First-principles data

| compound | symmetry | theory | remark | result |
|---|---|---|---|---|
| Ag1 Al1 Ge2 O6 | C2/c | r2SCAN with HSE06 band edges | only lower bounds | p type limit above valence band 0.69 eV |
| Hf3 N2 O3 | Cm | r2SCAN with HSE06 band edges | only lower bounds; With the donors and the acceptors in one growth, its two limits cross, so at every Fermi level some native defect's formation energy is below zero, and by these energies the crystal would disorder or decompose in that growth | p type limit above valence band 2.62 eV; n type limit below conduction band 2.02 eV |
| lithium niobium oxide (LiNbO2) | R3m | r2SCAN with HSE06 band edges | - | p type limit above valence band -0.82 eV; n type limit below conduction band 0.45 eV |
| ScNbO4 | Pnc2 | r2SCAN with HSE06 band edges | only lower bounds | p type limit above valence band 2.18 eV; n type limit below conduction band 0.47 eV |
| tetragonal LaOF | - | r2SCAN with HSE06 band edges | - | p type limit above valence band 1.51 eV; n type limit below conduction band 0.90 eV |